| Crystal | Space group | Method | Cell volume per atom [Å³ per atom] |
|---|---|---|---|
| tetragonal BaC2 | I4/mmm | rev-vdW-DF2 | 23 |